Calculations on orthorhombic Li₃NbS₂Se₂ [Cmm2] with r2SCANh yield a calculated band gap of 3.43 eV.
With PBEsol, we obtain for Ta4Ru3Co [I4/mmm] a formation energy from the elements of -0.23 eV atom⁻¹.